## HCOOH/Ru(0001)
optB88-vdW//rev-vdW-DF2 results
remark: the same calculation in rev-vdW-DF2 missed its lab check
adsorption energy (negative values indicate binding): -0.86 eV
formation energy w.r.t. H₂O(g) + CH₄(g) + H₂(g): 1.04 eV